Calculated properties

Formula	Symmetry	Case	Method	Remark	Result
H interstitial in amorphous InGaZnO₄ (cooling rate 3 K/ps)	-	averaged over samples	r²SCAN + transition-state theory	a learned potential made the glass; the activation energy is too high, to judge by measurements	diffusion activation energy of the defect (charge state +1, 100–400 °C) 1.20 eV
cyclo-CH(CH₃)CH₂CH₂CH₂CH₂ adsorption structure on Ir(111)	-	-	r²SCAN+rVV10//rev-vdW-DF2	the same calculation in rev-vdW-DF2 missed its lab check	adsorption energy, with more negative values meaning stronger binding -1.00 eV; ΔE_form (ref. CH₄(g) and H₂(g)) 3.55 eV
a-InGaZnO (In:Ga:Zn = 2:1:1)	-	O atom (bonded to 2 In and 1 Ga at 1.92 to 2.11 Å), defect-free quenched configuration #4	r²SCAN with semicore states	such values missed their lab check; a learned potential made the glass	nuclear quadrupole coupling constant C_Q of ¹⁷O 4.63 MHz
C-substituted InAs (F-43m, As-site dopant fraction 6.25%, dopant concentration 1.1×10²¹ cm⁻³)	-	periodic dopant array, charge state q = 0, cell fixed to the undoped r2SCAN+rVV10 lattice, no SOC	HSE06 on r²SCAN geometries	not checked against measurements	E_VBM − E_F (pristine host, rigid bands, equal hole concentration) 0.295 eV; g(E_F) of the undoped host in the rigid-band model at equal hole concentration 6e+21 per eV per cm³
gas-phase ion-pair formation e⁻ + Si(NMe2)3(OMe) → Si(NMe2)2(OMe)⁺ + NMe2⁻ + e⁻	-	-	ωB97M-V//ωB97X-D3(BJ)	not checked against measurements	0 K thermochemical threshold energy 9.09 eV
gas-phase DI process e⁻ + VO₂(OH) → 2e⁻ + VO₂⁺ + OH	-	-	PBE0-D3(BJ)//ωB97X-D3(BJ)	not checked against measurements	0 K thermochemical threshold energy 13.21 eV
adsorbed CH₃CH(CH₃)CH₃ on Al/Co-terminated CoAl(110)	-	-	detailed balance with unit sticking on rev-vdW-DF2	this method missed its lab check on binding energies	log10 k_des(200 °C) in s⁻¹ 10.8; log10 k_des(300 °C) in s⁻¹ 11.6; log10 k_des(400 °C) in s⁻¹ 12.1
a-InZnO (In:Zn = 2:1)	-	In atom (bonded to 5 O at 2.13 to 2.20 Å), defect-free quenched configuration #1	HSE06 on r²SCAN geometries	such values missed their lab check, which had only other elements; a learned potential made the glass	C_Q(¹¹⁵In) 279 MHz
reactant-complex minimum on the gas-phase potential energy surface for HfI₄ + HOSiH₂OSiH₂OH → Hf(OSiH₂OSiH₂OH)I₃ + HI	-	singlet; second reactant: a molecular model of a pair of neighbouring silanols; surface modeled: silica	r²SCAN-D4//ωB97X-D3(BJ)	not checked against measurements	enthalpy at 298 K with respect to the infinitely separated reactants -98.1 kJ mol⁻¹
Si-I	-	complex of the C interstitial and the H interstitial (Cᵢ–Hᵢ), charge -1, C1 symmetry, atom: the defect's H, with 1 C as neighbours	DFT (r2SCAN)	-	largest wavenumber from the one-atom partial Hessian (rest of the lattice frozen) 2820 cm⁻¹; Einstein-oscillator wavenumber ν̃_E for one atom vibrating along its second-stiffest axis in an otherwise rigid lattice 1050 cm⁻¹; single-atom vibrational frequency in the softest direction with all other atoms frozen 925 cm⁻¹
initially bare Rh(100), after adsorbing 0.9 O per nm²	-	reaction H2O(g) → O(surface) + H2(g), 1.15 nm² cell	rev-vdW-DF2//r²SCAN+rVV10	r2SCAN+rVV10 missed its lab check	mean energy of reaction for building up this coverage from zero 0.23 eV
MoSi₂(10-11) surface reaction SiClF₂* → SiF₂* + Cl* (hexagonal crystal structure, Si-terminated slab)	-	-	optB88-vdW//rev-vdW-DF2	not checked against measurements	ΔE of reaction with adsorbates at infinite separation -0.55 eV
aqueous [In(C4H13N3)(H2O)3]³⁺	-	distorted octahedral, singlet, ligand bound by 3 amine N; ligand, in any protonation state: diethylenetriamine	ωB97M-V/SMD//B3LYP-D4 with no outer waters	-	lowest Wiberg bond order from In to the ligand's amine N 0.36; highest Wiberg bond order from In to the ligand's amine N 0.39; In–O_w Wiberg bond index (min) 0.29; largest In–O(water) Wiberg bond index 0.32
Al-site P at the symmetric tilt grain boundary with (112) boundary plane and [1-10] tilt axis in θ-CuAl₂	-	one segregated atom for every 0.83 nm² of boundary	DFT (r2SCAN)	not checked against measurements; the fracture surfaces are metastable	Rice-Wang change in work of separation per solute atom, solute at its most stable site on either fracture surface (negative if embrittling) -1.37 eV; W_sep(segregated) − W_sep(clean), solute at the lowest-energy site on either fracture surface -0.27 J m-2; segregation energy at the free surface for the solute in its preferred site on either fracture surface, zero at a substitutional site in bulk CuAl₂ (negative = segregates) -1.65 eV
substitutional chlorine impurity (Cl_O) in an amorphous oxide of Ga and Zn in the atomic ratio 5:1	-	relative to half a molecule each of Cl₂ and O₂, electron chemical potential at the CBM, O site originally bonded to Ga at 1.83, 1.84 and 1.92 Å	HISS	a learned potential made the glass; not checked against measurements; one site in one model; the ion has left its site, so it's more like an interstitial near a neutral vacancy	defect formation energy, q = -1 4.23 eV
oxygen vacancy (V_O) close to the interface between amorphous Al₂O₃ and amorphous InGaZnO₄	-	0.2 Å deep in a-InGaZnO₄, measured from interface 1	DFT (r2SCAN)	one site in one model; one charge is only metastable; the glass itself may hold the carrier; a lower structure may be missing; the same calculation in HSE06 missed its lab check	(+2/+1) charge transition level above the VBM of amorphous InGaZnO₄ 2.27 eV; (+2/0) charge transition level above the VBM of amorphous InGaZnO₄ 1.75 eV
Zr-substituted wurtzite AlN (cation-site fraction 6.25%) with compensating cation vacancies (cation-site fraction 2.08%)	-	(0001) layer biaxially strained by 0%, one Al₄₄Zr₃N₄₈ quasirandom cell, no configurational averaging	r²SCAN+rVV10	-	V per cation 21.28 Å³; c/a ratio 1.574; average internal structural parameter u 0.3876; average in-plane normal stress, (σ_1 + σ_2)/2, tension positive 0.0 GPa
gas-phase ligand exchange between Rh(CH₂CHCH₂)₃ and BH₃ to form RhH(CH₂CHCH₂)₂ and BH₂CH₂CHCH₂	-	-	r²SCAN-D4//ωB97X-D3(BJ)	not checked against measurements; a lower saddle may exist	enthalpy of the singlet transition state for step 1 of 2 relative to the separated reactants at 298 K -1.6 kJ mol⁻¹
BH₂F adsorbed on the W(110) surface	-	-	optB88-vdW//rev-vdW-DF2	the same calculation in rev-vdW-DF2 missed its lab check	adsorption energy, with more negative values meaning stronger binding -2.05 eV; formation energy E_f with respect to gaseous BH₃, HF and H₂ -3.50 eV
initially unpassivated, dimerized germanium (100) in the buckled p(2×2) structure, after adsorbing 3.1 bromine atoms per nm²	-	reaction HBr(g) → Br(surface) + 1/2 H2(g), 1.28 nm^2 surface supercell	HSE06//r²SCAN+rVV10	r2SCAN+rVV10 missed its lab check on metals	mean energy of reaction for building up this coverage from zero -1.28 eV
Al_Co defect 0.1 Å beneath the Co/Si-terminated (100) surface of CoSi	-	-	r²SCAN+rVV10 on rescaled rev-vdW-DF2 geometries	the same calculation in rev-vdW-DF2 missed its lab check on pure metals; the slab may have a lower magnetic state; the clean slab may be magnetic	E_sub (Al from Al(s), Co to FM Co(s)) 0.17 eV
gaseous MoO2Cl2(py)⁻	-	doublet, anion of: dichlorodioxo(pyridine)molybdenum	ωB97X-D3(BJ)	-	largest angle subtended at Mo by Cl and N 175 °; Cl-Mo-O bond angle (min.) 98 °; largest angle subtended at Mo by Cl and O 117 °; N-Mo-O bond angle 84 °; O–Mo–O angle 123 °
2H-WS2	P63/mmc	interstitial O, with the pure elements as reservoirs	hybrid DFT (HSE06)	a lower state may be missing; not checked against measurements	defect formation energy E^f for a mid-gap Fermi level 0.26 eV; favored charge state for the Fermi level at the gap center 0.00 e; defect formation energy at the valence band maximum (q = 0) 0.26 eV
isolated system of one neutral lutetium atom and one neutral hafnium atom	-	CM-frame energies, classical scattering off the repulsive wall of the lowest electronic state found	scalar-relativistic LDA	not checked against measurements	cross section for momentum transfer at an energy of 100 eV 4.99 Å²; cross section for momentum transfer at an energy of 300 eV 3.36 Å²; cross section for momentum transfer at an energy of 1000 eV 2.05 Å²; cross section for momentum transfer at an energy of 3000 eV 1.22 Å²
6-atom Cu cluster on single-layer hexagonal BN	-	lowest-energy isomer identified, without surface reaction	HSE06+D3(BJ)//r²SCAN+rVV10	the same calculation in r2SCAN+rVV10 missed its lab check	energy gain per atom on clustering of isolated adatoms (positive if clustering is favourable) 1.63 eV; E_b = (E_slab + n E_atom − E_cluster/slab)/n 1.87 eV; dissociation energy into adsorbed 4-atom and 2-atom clusters 2.10 eV
Au₃Zr	Pmmn	orientation-averaged, single crystal, fully diffuse surfaces, a < b	r²SCAN with spin–orbit coupling + a Boltzmann size-effect model	not checked against measurements; its bulk resistivity comes from a calculation that missed its lab check	electrical resistivity as a 5 nm thin film at 295 K 55.3 μΩ-cm; electrical resistivity as a 10 nm thin film at 295 K 46.5 μΩ-cm; electrical resistivity as a 20 nm thin film at 295 K 42.2 μΩ-cm; electrical resistivity as a 50 nm thin film at 295 K 39.8 μΩ-cm
wurtzite AlN with Y on 16.7% of the cation sites, with the dopants confined to every second basal plane	-	stress-free, Al40Y8N48 cell	r²SCAN+rVV10	not checked against measurements	lattice constant a 3.223 angstrom; c lattice parameter 5.100 angstrom
a-Si₂N₂O	-	reaction Si-O + NH3 → Si-NH2 + H-O of one molecule with one Si-O bond, at one 1.67 Å bond selected for a low product energy, attacked Si coordinated by 2 O and 2 N, leaving O by 2 Si, Si–O–Si angle 89°	r²SCAN+rVV10	a learned potential made the glass; a higher saddle may lie on the way	ZPE correction to the barrier measured from the separated reactants (free gas and empty glass) 0.02 eV
clean TiN(100)	-	reaction CF3C2H4SH → C3H4F3S* + H* (by C-H scission, with the H going to the surface's N), 10 Pa gas pressure, 1.16 nm² cell	transition-state theory on r²SCAN+rVV10	this method missed its lab check on sticking probabilities; the product can fall back, so it assumes a further step that takes 1 s; with estimated vibrations	common logarithm of the net per-site reaction rate in s⁻¹ at 150 °C, competition from other reactions ignored -9.5; common logarithm of the net per-site reaction rate in s⁻¹ at 250 °C, competition from other reactions ignored -10.5; common logarithm of the net per-site reaction rate in s⁻¹ at 350 °C, competition from other reactions ignored -11.0; common logarithm of the net per-site reaction rate in s⁻¹ at 450 °C, competition from other reactions ignored -11.4
heavily Sn-doped 4H-SiC (P6_3mc) with 6.25% substitution on the Si sublattice (3.0×10²¹ cm⁻³)	-	ordered neutral h-site dopants, 4 C neighbors, undoped-host lattice (r2SCAN), site sym. 3m, w/o SOC	DFT (r2SCAN)	not checked against measurements; another form is close in energy, and other methods may prefer it	VBM shift upon doping, with host-core alignment 0.141 eV; retained spectral weight at the valence band maximum (VBM) 74 %; Sn contribution to the valence band maximum 11 %; change in CBM energy due to doping, with the host atom cores as reference 0.083 eV; band-unfolding weight of the CBM state 95 %; fraction of the conduction band edge state on tin 4.6 %
bare Co(0001)	-	reaction Mo(NMe2)4 → C8H23MoN4* + H* (by C-H scission; Mo(NMe2)4 = tetrakis(dimethylamido)molybdenum), 0.84 nm² cell, gas at 10 Pa	transition-state theory on r²SCAN+rVV10	this method missed its lab check on sticking probabilities; crowded by its periodic images; with estimated vibrations	activation energy of the reaction from the adsorbed state, from the local Arrhenius slope at 250 °C 0.63 eV; log10 of the prefactor of the reaction from the adsorbed state in s⁻¹ at 250 °C 13.6; log10 of the first-order rate constant for reaction of the adsorbed species, in s⁻¹, at 250 °C 7.5; lg(k_rev/s⁻¹), T = 250 °C 2.5; log10 of the reactive sticking coefficient at 250 °C 0.0
interstitial C at the Σ7 (321)[-111] symmetric tilt grain boundary in CsCl-type NiAl	-	one segregated atom for every 0.92 nm² of boundary	DFT-PBEsol	not checked against measurements	E_seg at the most stable site, relative to a bulk NiAl interstitial site (negative = bound) -1.76 eV